Simulation summary

| compound | space group | case | functional | remark | result |
|---|---|---|---|---|---|
| a-In–Ga–Zn–O with cation ratio In:Ga:Zn = 4:2:3 | - | O atom (bonded to 4 In; 2.84 Å from the defect) at an O vacancy (charge 0; the missing O was bonded to 3 In; nearest metals In at 1.5 Å, In at 2.1 Å, In at 2.5 Å, Zn at 2.8 Å and Zn at 3.3 Å) | HSE06 on r2SCAN geometries | such values missed their lab check; a learned potential made the glass | quadrupole coupling C_Q of ¹⁷O -3.16 MHz |
| H interstitial in a monoclinic HfO2(010) stack sandwiched between TiN(001) electrodes, with 7.5 more O atoms per nm² | - | 2.1 Å from the electrode's outer plane at interface 1, 9.4×10¹³ per cm² | HSE06 hybrid DFT | one site in one model; only its sign was checked against measurements | shift of the electron barrier (positive if the effective work function rises) -0.01 eV |
| wurtzite AlN | P63mc | As on Al's site, charge +1, spin 1/2, about Cs symmetry, nucleus: N with 1 As at 1.92 Å and 3 Al at 1.93 to 1.95 Å, 3.19 Å from the atom with the most spin | r2SCAN on HSE06 geometries | this charge is never the stable one | quadrupole coupling eQVzz/h of ¹⁴N 2.63 MHz; net spin on the atom (in its Voronoi cell) 0.078 electrons |
| neutral loss of PH3 on electron ionization of gaseous Co(CO)(NO)(PH3) (products: Co(CO)(NO)⁺ + PH3 + 2 e⁻) | - | - | CCSD(T)//ωB97X-D3(BJ) | not checked against measurements; some of this molecule's thresholds have a large triples correction | thermochemical threshold energy at 0 K 8.86 eV |
| reaction RuF* → Ru* + F* on Ru(0001) precovered with 9.8 NH per nm² | - | 1.02 nm² cell | rev-vdW-DF2 | this method missed its lab check on clean surfaces' barriers; the layer rearranges into a higher form than its reference, and a lower one may exist; the barrier may be too high, as the path starts above the reactants' lowest state | reverse activation barrier from the separately adsorbed products 0.72 eV |
| gaseous IrCl2(OH) | - | name: dichloro(hydroxo)iridium | ωB97X-D3(BJ) | a ground state's spin is unsure | Ir-Cl distance (center to ligand) 2.173 Å; Ir-O distance 1.816 Å; Cl-Ir-Cl angle 112 degrees; Cl-Ir-O angle 121 degrees |
| amorphous In-Ga-Zn oxide (In:Ga:Zn = 2:1:2) | - | O atom (neighbours Ga at 1.82 Å (which has 4 O), Zn at 2.01 Å (4 O), In at 2.08 Å (4 O); 2.77 Å from the defect) at an O vacancy (charge +2; the missing O was bonded to 1 Ga and 3 Zn; nearest metals Ga at 2.1 Å, Zn at 2.2 Å, Zn at 2.3 Å, Zn at 2.7 Å and Zn at 3.2 Å), 1 eV broadening, energy scale calibrated to ZnO's measured peak | r2SCAN with a full core hole | not checked against measurements; a learned potential made the glass; includes a lasting rearrangement of the glass | peak cross-section of the O K-edge absorption (1st of 3 peaks) 0.83 Mb; peak cross-section of the O K-edge absorption (2nd of 3 peaks) 0.86 Mb; peak cross-section of the O K-edge absorption (3rd of 3 peaks) 0.46 Mb |
| ordered In0.125Al0.875N | Cm | substitutional sodium on the indium site, an ordered alloy | HSE06 hybrid DFT | a charge may not be stable | zero phonon line (electron capture at charge -1) 2.62 eV; relaxation energy (electron capture at charge -1) 0.79 eV; mean phonon energy (electron capture at charge -1) 73 meV; lower bound on the Huang Rhys factor (electron capture at charge -1) 10.7; classical barrier to nonradiative capture (electron capture at charge -1) 1.07 eV; emission peak if radiative (electron capture at charge -1) 1.84 eV |
| SiO2/4H-SiC (polar faces) | - | Si atom (bonded to 1 H at 1.50 Å and 4 O at 1.69 to 1.74 Å; bonded to the added H; 5.1 Å into the amorphous SiO2 from the interface at the C face (000-1) of 4H-SiC) at interstitial H (charge -1; 4.7 Å into the amorphous SiO2 from the interface at the C face (000-1) of 4H-SiC) in a stack | PBEsol ΔSCF on HSE06 geometries | atoms' shifts narrowly missed their lab check; one small model of the interface; the frozen core made Si's shifts 12% too large in test molecules | core-level Si 2p binding-energy shift (relative to the same atom without the defect) -2.23 eV; initial-state part of the Si 2p shift (relative to the same atom without the defect) -1.97 eV; final-state (screening) part of the Si 2p shift (relative to the same atom without the defect) -0.26 eV |
| Si | - | antimony–vacancy pair, charge -2, spin 1/2, about D3d symmetry, nucleus: Si with 4 Si at 2.36 to 2.38 Å, 3.95 Å from the atom with the most spin, mean of 6 alike | DD-PBE0 on HSE06 geometries | probably depends on the cell's size; sensitive to the k-mesh | net spin on the atom (in its Voronoi cell) 0.010 electrons |
| gaseous BF3(thf) | - | name: trifluoro(tetrahydrofuran)boron | ωB97M-V//ωB97X-D3(BJ) | - | O 2p share of the orbital emptied by vertical ionization 55 %; H 1s share of the orbital emptied by vertical ionization 21 %; C 2p share of the orbital emptied by vertical ionization 16 %; F 2p share of the orbital emptied by vertical ionization 6 %; root-mean-square radius of the orbital emptied by vertical ionization 1.6 Å |
| solid In(C9H15N2)(Me)2 (C9H15N2 has SMILES CC(C)(C)NCc1ccc[n-]1) | - | molecular crystal, space group P21/c, 4 formula units per primitive cell, hypothetical packing copied from the Al analogue | r2SCAN+rVV10//rev-vdW-DF2 | the same calculation in rev-vdW-DF2 missed its lab check on differences between like compounds; the real compound may be bridged, and far less volatile | static sublimation energy (no vibrations) 121.5 kJ/mol; sublimation enthalpy at 298 K (estimated as the static energy minus 2RT) 116.5 kJ/mol |
| a free-standing (011) film of 8 cation layers cut from polar orthorhombic (Pca21) HfO2 | - | polar axis c, with 2 × (O replaced by 2 F) on each face per 37 Å² cell | PBEsol on r2SCAN+rVV10 geometries | not checked against measurements | energy of the crystal that it was cut from relative to the bulk monoclinic (P21/c) phase 60.0 meV per cation; vacuum level at the polarization's positive face minus that at its negative face -1.74 eV |
| tetragonal ZrO2:Si (P42/nmc, Si at 6.25% of cations) | - | clamped to the polar phase's (001) plane at -2% biaxial strain, in its own lowest orientation, one quasi-random Zr30Si2O64 cell | r2SCAN+rVV10 | - | mean Born effective charge of Si 3.89 e; mean Born effective charge of Zr 5.41 e; mean Born effective charge of O -2.66 e |
| Si(CH3)3(OC(CH3)(CHC(CH3)(O)))/Cu(111) adsorption system | - | - | optB88-vdW//rev-vdW-DF2 | the same calculation in rev-vdW-DF2 missed its lab check | adsorption energy (negative if bound) -1.25 eV; formation energy (against CH4(g), H2O(g), SiH4(g) and H2(g)) 4.28 eV |
| Sc-substituted m-phase ZrO2 (P21/c) with a Sc cation fraction of 6.25% and a compensating O-vacancy fraction of 1.56% | - | clamped to the polar phase's (111) plane at +1% biaxial strain, in its own lowest orientation, one quasi-random Zr30Sc2O63 cell | r2SCAN+rVV10 | - | mean Born effective charge of Sc 3.92 e; mean Born effective charge of Zr 5.29 e; mean Born effective charge of O -2.65 e |